DFT results

Compound  System  Functional  Remark  Result
a-GaZnO (Ga:Zn = 1:5)  Zn atom (neighbours O at 1.93, 1.96, 1.99 and 2.00 Å; nearest metal Zn at 2.93 Å), defect-free, melt-quenched sample 4  LAK ΔSCF on r2SCAN geometries  not checked against measurements; a learned potential made the glass  Zn 2p chemical shift in binding energy, referenced to the average of all Zn sites in the defect-free film -0.07 eV
a-GaZnO (Ga:Zn = 1:1)  Zn atom (with a share of the trapped electrons; neighbours O at 1.85 and 2.19 Å; nearest metal Ga at 2.41 Å; 3.82 Å from the defect) at interstitial H (charge -1; as a hydroxyl; nearest metals Zn at 2.4 Å, Ga at 2.5 Å, Ga at 2.6 Å, Zn at 2.7 Å and Ga at 3.0 Å)  HSE06 ΔSCF on r2SCAN geometries  not checked against measurements; a learned potential made the glass; metals trap two of the electrons; includes a lasting rearrangement of the glass; without the cell's charged background, about 0.2 eV higher per unit of positive charge  Zn 2p chemical shift in binding energy, referenced to the average of all Zn sites in the defect-free film 0.16 eV
non-crystalline In–Ga–Zn oxide with [In]:[Ga]:[Zn] = 1:1:2  Zn atom (neighbours O at 1.84, 1.85 and 1.99 Å; nearest metal Ga at 2.96 Å; 2.58 Å from the defect) at an O vacancy (charge +2; the missing O was bonded to 2 Ga and 1 Zn; nearest metals Zn at 2.6 Å, Ga at 2.9 Å, Ga at 3.0 Å, Zn at 3.1 Å and Zn at 3.2 Å)  LAK ΔSCF on r2SCAN geometries  not checked against measurements; a learned potential made the glass; includes a lasting rearrangement of the glass; without the cell's charged background, about 0.2 eV higher per unit of positive charge  Zn 2p chemical shift in binding energy, referenced to the average of all Zn sites in the defect-free film 0.62 eV
non-crystalline In–Ga–Zn oxide with [In]:[Ga]:[Zn] = 1:3:2  Zn atom (neighbours O at 1.95, 1.97, 1.98 and 2.13 Å; nearest metal Ga at 2.95 Å; 2.15 Å from the defect) at interstitial H (charge +1; as a hydroxyl; nearest metals Zn at 2.2 Å, Zn at 2.4 Å, In at 2.6 Å, Zn at 2.6 Å and Ga at 2.9 Å)  r2SCAN ΔSCF  not checked against measurements; a learned potential made the glass; without the cell's charged background, about 0.2 eV higher per unit of positive charge  Zn 2p chemical shift in binding energy, referenced to the average of all Zn sites in the defect-free film 0.35 eV
amorphous InGaZnO4 (cooled at 270 K/ps)  Zn atom (with a share of the trapped electrons; neighbours O at 1.90, 1.96 and 2.00 Å; nearest metal Ga at 2.53 Å; 1.83 Å from the defect) at an O vacancy with one H 2.1 Å away (charge -1; as H on metal; the missing O was bonded to 1 Ga and 3 Zn; the metals nearest to the vacant site are Ga at 1.7 Å, Zn at 1.8 Å, Zn at 2.0 Å, Zn at 2.6 Å and Zn at 2.7 Å)  LAK ΔSCF on r2SCAN geometries  not checked against measurements; a learned potential made the glass; it may ionize in a larger cell; metals trap two of the electrons, and in HSE06 such forms are almost never as stable as charge +1; includes a lasting rearrangement of the glass; without the cell's charged background, about 0.2 eV higher per unit of positive charge  Zn 2p chemical shift in binding energy, referenced to the average of all Zn sites in the defect-free film -1.23 eV
a-InZnO (In:Zn = 1:2)  Zn atom (with a share of the trapped electrons; neighbours O at 1.97, 2.01 and 2.43 Å; nearest metal Zn at 2.43 Å; 1.48 Å from the defect) at an O vacancy (charge 0; the missing O was bonded to 1 In and 3 Zn; nearest metals Zn at 1.5 Å, Zn at 1.7 Å, Zn at 1.8 Å, In at 2.8 Å and In at 2.9 Å)  LAK ΔSCF on r2SCAN geometries  not checked against measurements; a learned potential made the glass  Zn 2p chemical shift in binding energy, referenced to the average of all Zn sites in the defect-free film 0.63 eV
all-amorphous Al2O3-on-InGa3Zn2O8 stack  Zn atom (bonded to 4 O at 1.88 to 2.22 Å; 2.3 Å from the defect's centre; 1.5 Å into the amorphous InGa3Zn2O8 from the interface) at interstitial H (charge +1; 0.9 Å into the amorphous InGa3Zn2O8 from the interface) in a stack  PBEsol ΔSCF on HSE06 geometries  atoms' shifts narrowly missed their lab check; one small model of the interface  Zn 2p CLS vs. the same atom with the defect absent 0.61 eV; initial-state term of ΔEB(Zn 2p) relative to the same atom in the defect-free model 0.57 eV; contribution of final-state screening to the zinc 2p XPS shift compared with the same atom without the defect 0.04 eV
amorphous In-Zn oxide (In:Zn = 2:1)  Zn atom (with a share of the trapped electrons; neighbours O at 1.90, 1.94 and 2.19 Å; nearest metal In at 2.72 Å; 1.76 Å from the defect) at an O vacancy with one H 3.8 Å away (charge -1; as H on metal; the missing O was bonded to 3 In and 1 Zn; the metals nearest to the vacant site are Zn at 1.8 Å, In at 1.8 Å, In at 2.2 Å, Zn at 2.9 Å and In at 3.2 Å)  r2SCAN ΔSCF  not checked against measurements; a learned potential made the glass; it may ionize in a larger cell; metals trap two of the electrons, and in HSE06 such forms are almost never as stable as charge +1; without the cell's charged background, about 0.2 eV higher per unit of positive charge  Zn 2p chemical shift in binding energy, referenced to the average of all Zn sites in the defect-free film -0.01 eV